When PdCoO2 delafossite (+2.4% biaxial strain in the (0001) plane) is calculated with vdW-DF2, the electronic density of states near the Fermi level (within about 0.2 eV) is 0.260 states/eV per atom, the mean carrier speed at the Fermi energy is 3.527 10⁵ m/s, the energy relative to the unstrained structure is 12.18 meV atom⁻¹ and the direction-averaged in-plane stress σip (positive for tension) is 6.881 GPa.
When ScZnAlO4 in R3m is calculated with TASK (remark: doubtful), the hole conductivity effective mass (directional harmonic mean) is 1.974 mₑ.